Task: estimate the r²SCAN ΔSCF on r²SCAN+rVV10 geometries result for a surface Mo atom (bonded to H and 10 Mo, and to Si of the adsorbate; level with the adsorbate-free surface's top heavy atom; one of 2 alike) beside reacted SiH4 (split into SiH (on Mo) and 3 × H (on Mo)) on clean Mo(110) (adsorption density 0.89 nm⁻²) (remark: its lab check passed, but had no case like this; other products may be lower).
Answer: core-level Mo 3d5/2 binding energy (from the Fermi level, calibrated to one measured line) 227.70 eV, core-level Mo 3d5/2 binding-energy shift (relative to the substrate's own line) -0.20 eV, initial-state part of the Mo 3d5/2 shift (relative to the substrate's own line) -0.17 eV and final-state (screening) part of the Mo 3d5/2 shift (relative to the substrate's own line) -0.03 eV